Ti2SrEuO6 (I-42m, tetragonal), external pressure of 2 GPa | PBEsol+SOC | net magnetic moment 0.67 μB per atom
Sr2RuAlO6 (Fm-3m), -1% biaxial strain in the (001) plane | DFT (r2SCAN) (remark: not the ground state) | net magnetic moment 0.30 μB per atom